Crystal & System & Functional & Remark & Al 2p3/2 core-level binding energy (CLBE, from the surface's pre-adsorption vacuum level, aligned to one measured peak) [eV] \\
\hline
bare (0001) surface of α-Al2O3 & surface Al atom (bonded to 3 O, and to N of the adsorbate; 0.3 Å above the adsorbate-free surface's top heavy atom) beside intact adsorbed NMe3, at a coverage of 0.73/nm² & PBEsol ΔSCF on r²SCAN+rVV10 geometries & its calibration, in a metal, may not carry over & 78.03 \\